Calculated properties

formula & space group & method & mean Bader atomic volume of strontium [Å^3] & mean Bader atomic volume of zinc [Å^3] \\
\hline
Sr₂Zn & C2/m & r²SCAN & 34.1 & 51.5 \\